Computed values

Within PBEsol, Al4N3P in #156 is found to have a lowest optical phonon frequency at Γ (imaginary shown as negative) of 98.40 cm^-1.